{"formula": "NbO", "sg": "Pm-3m", "case": "O 1s core level", "xc": "HSE06", "BE relative to EF [eV]": 531.14}
{"formula": "CdZn₃Se₄", "sg": "Amm2, no. 38", "xc": "r²SCAN and r²SCAN+rVV10", "na": 2.539, "refractive index for light polarized along the b axis": 2.546, "index of refraction for c-polarized light": 2.543}
{"formula": "Ca2Al2SiO7", "sg": "P21", "case": "at 300 K", "xc": "r2SCAN", "a-axis lattice thermal conductivity [W/mK]": 1.5, "lattice thermal conductivity along the b axis [W/mK]": 2.3, "lattice part of the thermal conductivity along c [W/mK]": 2.1}
{"formula": "ErNiGa₄", "sg": "Cmcm, no. 63", "xc": "r2SCAN", "bulk resistivity at room temperature [μΩ-cm]": 21}
{"formula": "rhombohedral Ca3SiO5", "sg": "R3m", "xc": "r2SCAN", "mean ε∞": 3.03}
{"formula": "Tl2Ni3Se4", "sg": "Fmmm", "case": "at 300 K", "xc": "r2SCAN", "third-order force as a percentage of the second-order force for classical thermal displacements": 23, "percent of heat-carrying phonon scattering due to four-phonon processes": 29, "off-diagonal contribution to lattice thermal conductivity in percent": 17}
{"formula": "Rb₃PdF₅", "sg": "P4/mbm, no. 127", "case": "electron carriers", "xc": "r²SCAN+SOC", "remark": "The electrons are so heavy that they may hop rather than move in bands, which the calculation assumes", "Seebeck coefficient (1e+18 cm⁻³ doping, 300 K) [uV/K]": -798, "Seebeck coefficient (1e+19 cm⁻³ doping, 300 K) [uV/K]": -600, "Seebeck coefficient (1e+20 cm⁻³ doping, 300 K) [uV/K]": -401, "Seebeck coefficient (1e+21 cm⁻³ doping, 300 K) [uV/K]": -196}
{"formula": "Mg₂VN₃", "sg": "Cmc2₁, no. 36", "case": "at 300 K", "xc": "r2SCAN", "lattice thermal conductivity [W/mK]": 35, "lattice thermal conductivity without isotope scattering [W/mK]": 36, "κph with boundary scattering for 100 nm grains [W/mK]": 19, "lattice thermal diffusivity [mm²/s]": 14, "isochoric heat capacity per unit volume [MJ/(m³ K)]": 2.40, "heat-capacity-weighted anharmonic linewidth (% of frequency)": 0.78}